{"compound": "clean AlN(10-10)", "system": "band of the N-H stretch of weakly hydrogen-bonded NH2 bonded to Al and N (one mode per cell) at the reacting site after the step N2H4(g) → N2H3* + H* (at two bonded surface atoms (bare Al and bare N)), 1.2 nm² surface cell", "method": "r2SCAN+rVV10", "remark": "not checked against measurements; the product may have lower forms", "infrared intensity (per cell, field normal to the surface) [km/mol]": 11}
{"compound": "α-cristobalite SiO2(101) surface with 4.9 single silanol groups per nm²", "system": "band of the Hf-O stretch of OH bonded to Hf (the lower in wavenumber of 2 such; one mode per cell) at the reacting site after the step Hf-O-H* + SiCl4 → Hf-O-SiCl3* + HCl (earlier: HfCl4 binds at O-H and loses Cl as HCl, then H2O replaces the grafted group's Cl with OH, releasing HCl (three times)), 1.6 nm² surface cell", "method": "DFT-PBEsol", "remark": "not checked against measurements; a dipole slope is far from the other methods'; the product may have lower forms", "infrared intensity (per cell, field normal to the surface) [km/mol]": 12}
{"compound": "bare Cu(111)", "system": "band of the symmetric Cu-N stretch of NH bonded to C and two Cu (one mode per cell) at the reacting site after the step aniline → NHPh* + H* (aniline dissociates at a bond to H), 0.9 nm² cell", "method": "rev-vdW-DF2", "remark": "not checked against measurements; the product may have lower forms", "infrared intensity (per cell, field normal to the surface) [km/mol]": 3.5}
{"compound": "dimerized Ge(100) slab (2×1 reconstruction, one terminal H per dimer atom)", "system": "band of the Ge-H stretch of GeH bonded to three Ge (4 modes per cell) at the reacting site after the step Ge-H* + Hf(NEtMe)4 → Ge-Hf(NEtMe)3* + HNEtMe, 1.3 nm² surface cell", "method": "DFT-PBEsol", "remark": "not checked against measurements; the product may have lower forms; rough, from few k-points", "infrared intensity (per cell, summed over both in-plane directions) [km/mol]": 270}
{"compound": "OH-terminated α-Al2O3(0001) with 15.3 bridging OH nm⁻²", "system": "band of the C-H stretch of CH3 bonded to O (one mode per cell) at the reacting site after the step O-H* + Hf(MeCp)2Me(OMe) → O-Hf(MeCp)2(OMe)* + CH4, 1.4 nm² surface cell", "method": "r2SCAN+rVV10", "remark": "not checked against measurements; the product may have lower forms", "infrared intensity (per cell, field normal to the surface) [km/mol]": 16}
{"compound": "β-Si3N4(0001) with 6.0 NH2/nm² and 6.0 NH/nm²", "system": "band of the antisymmetric C-H stretch of CH3 bonded to N (the higher in wavenumber of 2 such; one mode per cell) at the reacting site after the step N-H* + Hf(NEtMe)4 → N-Hf(NEtMe)3* + HNEtMe, 1.5 nm² surface cell", "method": "DFT-PBEsol", "remark": "not checked against measurements; the product may have lower forms; rough, from few k-points", "infrared intensity (per cell, summed over both in-plane directions) [km/mol]": 20}
{"compound": "clean Si(001)-2×1", "system": "band of the wag of PH2 bonded to Si (one mode per cell) at the reacting site after the step PH3(g) → PH2* + H* (at the two atoms of one dimer (bare Si and bare C)), 2.4 nm² cell", "method": "DFT-PBEsol", "remark": "not checked against measurements; the product may have lower forms; rough, from few k-points", "infrared intensity (per cell, summed over both in-plane directions) [km/mol]": 370}
{"compound": "Si0.5Ge0.5(100)-(2×1), with one H on each dimer atom", "system": "band of the Si-H stretch of SiH bonded to two Ge and Si (mixed with the Si-H stretch of SiH bonded to three Ge; 2 modes per cell) at the reacting site before the step Si-H* + Hf(NMe2)4 → Si-Hf(NMe2)3* + HNMe2, 1.2 nm² cell", "method": "DFT-PBEsol", "remark": "not checked against measurements; one random arrangement of the alloy", "infrared intensity (per cell, field normal to the surface) [km/mol]": 45}
{"compound": "OH-covered monoclinic HfO2(-111) (2.3 terminal OH nm⁻², 2.3 bridging OH nm⁻²)", "system": "band of the bend of OH bonded to two Hf (mixed with the Hf-O stretch of OH bonded to two Hf; the 4th highest in wavenumber of 5 such; one mode per cell) at the reacting site after the step O-H* + HfBr4 → O-HfBr3* + HBr, 1.3 nm² surface cell", "method": "r2SCAN+rVV10", "remark": "not checked against measurements; the product may have lower forms; less sure, as it couples to atoms that were held", "infrared intensity (per cell, field normal to the surface) [km/mol]": 0.2}
{"compound": "H-covered In0.5Ga0.5P(001)-2×2", "system": "band of the bend of PH bonded to Ga, In and P (the lower in wavenumber of 2 such; one mode per cell) at the reacting site before the step PH3(g) + H* → PH2* + H2(g) (at a surface P atom; with one H on each dimer), 1.3 nm² surface cell", "method": "DFT-PBEsol", "remark": "not checked against measurements", "infrared intensity (per cell, field normal to the surface) [km/mol]": 0.0}
{"compound": "clean Ru(0001) surface", "system": "band of the Ru-N stretch of NH2 bonded to N and Ru (mixed with the skeletal bend at NH bonded to N and two Ru; one mode per cell) at the reacting site after the step N2H4 → NHNH2* + H* (N2H4 dissociates at a bond to H), 1.0 nm² surface cell", "method": "r2SCAN+rVV10", "remark": "not checked against measurements; the product may have lower forms", "infrared intensity (per cell, field normal to the surface) [km/mol]": 0.2}
{"compound": "(-111) facet of monoclinic ZrO2 hydroxylated to 4.5 bridging OH sites per nm²", "system": "band of the bend of OH bonded to two Zr (the lower in wavenumber of 2 such; one mode per cell) at the reacting site before the step O-H* + MoO2Cl2 → O-MoO2Cl* + HCl, 1.3 nm² surface cell", "method": "DFT-PBEsol", "remark": "not checked against measurements; rough, from few k-points", "infrared intensity (per cell, summed over both in-plane directions) [km/mol]": 27}
{"compound": "clean Si0.75Ge0.25(001)-2×1", "system": "band of the symmetric Si-H stretch of SiH3 bonded to Si (one mode per cell) at the reacting site after the step SiH4(g) → SiH3* + H* (at the two atoms of one dimer (bare Si and bare Si)), 2.4 nm² surface cell", "method": "rev-vdW-DF2", "remark": "not checked against measurements; the product may have lower forms", "infrared intensity (per cell, field normal to the surface) [km/mol]": 3.5}